First-principles data

rhombohedral Rb₆SrBr₈ (R3̄) | r²SCAN+rVV10 | mean atomic volume: 38.4 Å³ per atom
triclinic C₁₈H₁₇BrO₂S (P1̄) | r²SCAN+rVV10 | mean C Bader volume: 10.2 Å³ | mean H Bader volume: 6.6 Å³ | mean O Bader volume: 15.7 Å³ | mean S Bader volume: 16.2 Å³ | mean Br Bader volume: 34.6 Å³